At the PBEsol level, MnCo₂Ni₅ (Cmmm, no. 65) shows a volume of 11 Å^3/atom.

At the PET-OMat-S (machine-learned potential) level, In₃Ga₃Al₄P₆Bi₄ (Cm, no. 8) shows a volume of 27 Å^3/atom.